Simulation summary

1. baddeleyite (ZrO₂), B_Zr defect, charge -1, B relaxed off the site, like an interstitial beside a vacancy: r2SCAN minimum boron–zirconium separation within the combined coordination environment of B and its starting site 2.57 Å, B–Zr stretching force constant for the nearest Zr among the neighbors of B and of its initial site 7.4 eV/Å², d(B–O) for the 4th closest O atom among the neighbours of B and of its initial site 3.14 Å, k_stretch(B–O) for the 4th closest O to B among those adjacent to it or to its initial site -0.9 eV/Å², d(B–O) for the 5th closest O atom among the neighbours of B and of its initial site 3.27 Å, k_stretch(B–O) for the 5th closest O to B among those adjacent to it or to its initial site -0.8 eV/Å²